Simulation summary

| formula | symmetry | system | theory | remark | result |
|---|---|---|---|---|---|
| single Si vacancy in the near-interface region of SiO2 on (111)-oriented Si | - | depth 8.0 Å in Si (interface 1), site coordinated by 4 Si | hybrid DFT (HSE06) | one site in one model; a nearby site is lower; a lower state of another sort isn't counted; this method missed its lab check | effective correlation energy U (negative for negative-U behavior), charge state 0 0.88 eV; effective correlation energy U (negative for negative-U behavior), charge state -1 -0.04 eV |
| In2O3 with an amorphous structure | - | In atom (bonded to 5 O at 2.05 to 2.21 Å), defect-free, melt-quenched sample 6 | DFT (r2SCAN) | such values missed their lab check, which had only other elements; a learned potential made the glass | ¹¹⁵In quadrupolar coupling constant C_Q -181 MHz; quadrupole asymmetry parameter η 0.76 |
| TiSi | No. 62 | Li diffusion via vacancies, replacing silicon, paired with a silicon vacancy, axes b < c < a, rich limits from the pure elements or spontaneous vacancy formation, competing compounds not considered | PBEsol on r²SCAN geometries | the same calculation in r2SCAN missed its lab check; diffusion in real samples may be far faster | Q with thermal equilibrium vacancies (Ti-rich limit) 3.72 eV; Q with thermal equilibrium vacancies (Si-rich limit) 5.42 eV |
| Mg on Ga's site with added H near the interface of Si3N4 on the polar faces of GaN | - | d = 3.2 Å into GaN, interface 1: Ga-polar GaN(0001)/Si3N4 | HISS | one site in one model; its depth differs with its charge; not checked against measurements | energy of reaction for passivation, with the atomic chemical potential fixed by H2 molecules and E_F at the centre of the GaN band gap (negative if energy is released) -1.48 eV |
| NbP | No. 109 | free-standing (100) nanofilm (thickness 0.67 nm), slab of 4 atomic layers, ordered Cl adlayer (2.6 atoms/nm²) on the top surface | DFT (r2SCAN) | - | vertical distance of chlorine above the slab's uppermost atom 1.52 Å; shortest Cl–Nb adsorbate–substrate distance 2.57 Å |
| the aqueous oxidation of the Si-Si bond of SiF3-SiH3 (a cluster model of silicon) by HO2⁻ | - | 3 further explicit waters, etchant at 1 mol/L, multistep oxidation | DLPNO-CCSD(T)/CBS//B3LYP-D4 plus ωB97M-V/SMD solvation | this method missed its lab check | Gibbs energy of the fourth transition state relative to the separated reactants (Si-O forms, Si-Si breaks, O-O breaks and H transfer, 25 °C) -24.9 kJ/mol |
| wurtzite AlN with Zn on 8.33% of the cation sites and Zr on 8.33% of the cation sites | - | (0001) film at +2% biaxial strain, one quasi-random Al40Zn4Zr4N48 cell, uniform polarization reversal through the layered hexagonal structure | HSE06 on r²SCAN+rVV10 geometries | - | computed VBM–CBM gap (at the transition state) 2.95 eV |
| W monomer on Ta(110) with a quarter of the first-layer atoms replaced by Bi | - | - | DFT-PBEsol | the same calculation in r2SCAN+rVV10 missed its lab check on metal adatoms; the adatom is metastable, as it's lower once it enters or rearranges the surface; probably depends on the cell's size; the added element's arrangement is assumed | adsorption energy referenced to the isolated gas-phase atom (negative if bound) -6.378 eV |
| wz-GaN:Ca,Ge with 25% Ca and 25% Ge as percentages of all cation sites | - | unstressed, one Ga24Ca12Ge12N48 SQS, +P to −P along the lowest unconstrained path located, 48 f.u. switched | DFT (LDA) | not checked against measurements | ferroelectric switching barrier 59.2 meV per formula unit |
| β-Si3N4(0001) with surface densities of 6.0 nm⁻² for NH2 and 6.0 nm⁻² for NH | - | band of the Si-N stretch of NH2 bonded to Si (3 modes per cell) at the reacting site before the step N-H* + Ru(EtCp)(dmpd) → N-Ru(EtCp)* + Hdmpd (dmpd = 2,4-dimethylpentadienyl), cell area 1.5 nm² | rev-vdW-DF2 | - | bond length averaged over the stretching bonds 1.741 Å |
| interstitially incorporated O close to where an amorphous Al2O3 film meets bixbyite-phase In2O3(001) | - | z = 0.4 Å into a-Al2O3 (z = 0 at interface 2), bonding neighbors: q = +2, 2 Al + 1 In, and q = -2, 4 Al | hybrid DFT (HSE06) | one site in one model; a metastable level; the defect moves or rebonds away from this site; its depth differs with its charge; this method missed its lab check | (-1/-2) charge transition level above the VBM of amorphous Al2O3 1.94 eV; (-1/-2) charge transition level below the CBM of amorphous Al2O3 3.50 eV |
| amorphous In-Zn oxide (In:Zn = 1:2) | - | Zn atom (bonded to 4 O; 3.44 Å from the defect) at interstitial H (charge -1; as H on metal; nearest metals Zn at 1.6 Å, Zn at 1.8 Å, Zn at 2.5 Å, In at 2.9 Å and Zn at 3.3 Å) | DFT (r2SCAN) | not checked against measurements; a learned potential made the glass; usually not the lowest form at this charge; without the cell's charged background, about 0.2 eV higher per unit of positive charge; with the core hole its sign may differ | initial-state contribution to the Zn 1s binding energy shift from the average over Zn atoms in the defect-free film -0.09 eV; change in the atom's initial-state Zn 1s binding energy on introducing the defect 0.09 eV |
| the aqueous cleavage of the Si-H bond of SiH2(CH3)-H (a cluster model of hydrogen-rich SiC or SiCO) by HF | - | 3 further explicit waters, etchant at 1 mol/L, direct path with no adduct | DLPNO-CCSD(T)/CBS//B3LYP-D4 plus ωB97M-V/SMD solvation | this method missed its lab check | Gibbs free energy barrier at 25 °C (largest rise from the reactants or any preceding minimum) 110.2 kJ mol⁻¹; common logarithm of the transition-state theory (TST) rate per bond per second in 1 molar etchant at 25 °C -6.5 |
| gas-phase conversion of VOCl3 to VO(HCOO)Cl2 via protonolysis by HCOOH with release of HCl | - | - | transition-state theory with Eckart tunneling on ωB97M-V//ωB97X-D3(BJ) | this method missed its lab check on rates | base-10 logarithm of the limiting high-pressure rate constant k_∞ in cm³ molecule⁻¹ s⁻¹ at 100 °C -19.1; base-10 logarithm of the limiting high-pressure rate constant k_∞ in cm³ molecule⁻¹ s⁻¹ at 200 °C -18.1; base-10 logarithm of the limiting high-pressure rate constant k_∞ in cm³ molecule⁻¹ s⁻¹ at 300 °C -17.4; base-10 logarithm of the limiting high-pressure rate constant k_∞ in cm³ molecule⁻¹ s⁻¹ at 400 °C -16.9 |
| InAlP2 | No. 115 | In-site Au | hybrid DFT (HSE06) | - | r_min(Au–P), charge state q = -2 2.45 Å; displacement of Au from the lattice site in charge state -2 0.02 Å |
| amorphous In-Zn oxide (In:Zn = 1:1) | - | Zn atom (neighbours O at 1.86, 1.87 and 1.95 Å; nearest metal Zn at 2.56 Å; 2.09 Å from the defect) at an O vacancy (charge +2; the missing O was bonded to 1 In and 2 Zn; nearest metals Zn at 2.1 Å, Zn at 2.1 Å, In at 2.5 Å, In at 3.4 Å and Zn at 3.5 Å) | HSE06 ΔSCF on r²SCAN geometries | not checked against measurements; a learned potential made the glass; without the cell's charged background, about 0.2 eV higher per unit of positive charge | core-electron binding energy shift ΔCEBE of Zn 2p from the Zn mean in the defect-free film 1.14 eV |
| AlH3(N(CH3)3) adsorbed on Al-terminated γ-TiAl(110) precovered with 3.7 N(CH3)2 per nm² | - | surface cell area 1.37 nm² | optB88-vdW//rev-vdW-DF2 | the same calculation in rev-vdW-DF2 missed its lab check on clean surfaces; the layer rearranges into a higher form than its reference, and a lower one may exist; an adsorbed state may be short-lived | adsorption energy (negative values indicate binding) -1.30 eV; adsorption energy penalty vs. the clean surface (positive = weaker binding) 0.52 eV |
| dissociation of adsorbed RuOF4 into adsorbed RuOF3 and F on O-precovered Ru(0001) (9.8 O atoms per nm²) | - | surface cell area 1.02 nm² | optB88-vdW//rev-vdW-DF2 | the same calculation in rev-vdW-DF2 missed its lab check on clean surfaces' barriers; the layer rearranges into a higher form than its reference, and a lower one may exist; the barrier may be too high, as the path starts above the reactants' lowest state; the path may rise further; only an estimate, as no saddle converged | E_TS − E_IS, with the adsorbed reactant as initial state 0.65 eV |
| Al2SbAs | No. 115 | Al-site Ta, alloy with an ordered atomic arrangement | hybrid DFT (HSE06) | - | lowest stable charge state q 0.00 e |
| initially clean, unterminated 4H-SiC(11-20) after adsorbing 18.6 nm⁻² of Cl | - | 1.07 nm² surface cell | r²SCAN+rVV10 | a rebuilt layer, which a real surface needn't reach | initial mean Bader charge on lifted surface C with 1 bonds to added Cl -2.78 e; average Bader atomic charge after the modification, for lifted surface C bonded to 1 of the added Cl -0.55 e; mean d(C–Si) of intact back bonds before modification (lifted surface C bearing 1 added Cl) 1.764 Å; d_avg of uncleaved carbon–silicon back bonds once the surface is modified (lifted surface C carrying 1 added Cl) 1.879 Å |
| Ge–Ge bond rupture on NH2O⁻ attack in aqueous medium (germanium represented by the cluster GeH(GeH3)2–GeH3) | - | with 3 extra water molecules treated explicitly, 1 mol L⁻¹ etchant, direct pathway involving no adduct | ωB97M-V/SMD//B3LYP-D4 | this method missed its lab check; the change with temperature is unreliable; ωB97M-V's barriers for Ge and SiGe are far above those from measured etch rates | Gibbs free energy barrier at 80 °C (largest rise from the reactants or any preceding minimum) 135.1 kJ mol⁻¹; common logarithm of the transition-state theory (TST) rate per bond per second in 1 molar etchant at 80 °C -7.1 |
| amorphous 1:4:1 indium-gallium-zinc oxide | - | O atom (neighbours Ga at 1.80 Å (which has 4 O), Zn at 1.94 Å (4 O), In at 2.09 Å (5 O)), pristine, quenched model 5, 1 eV broadening, energies calibrated against the measured ZnO peak | LAK with a full core hole on r²SCAN geometries | not checked against measurements; a learned potential made the glass | O K-edge absorption cross section at the 1st of 2 peaks 1.00 Mb; X-ray absorption cross-section σ at the 2nd of 2 O K-edge peaks 0.69 Mb |
| hexagonal La2O3 | - | pair made of O-site N and an O vacancy defect, charge 0, spin 1/2, on the O site with 6 La at a mean 2.73 Å and the O site with 4 La at a mean 2.39 Å, about Cs symmetry, nucleus: La with 6 O at 2.30 to 2.73 Å, with the most spin | DD-PBE0 on HSE06 geometries | - | site spin magnetisation (Voronoi-cell integration) 0.133 electrons |
| α-cristobalite SiO2(101) with 4.9 single silanols per nm² | - | band of the Si-O stretch of OH bonded to Si (mixed with the motion of the slab's own bonds; one mode per cell) at the reacting site after the step O-Hf(OMe)3* + H2S → O-Hf(OMe)2(SH)* + MeOH (earlier: Hf(OMe)4 monomer binds at O-H and loses OMe as MeOH), 1.6 nm² cell | DFT-PBEsol | the product may have lower forms | bond length averaged over the stretching bonds 1.636 Å |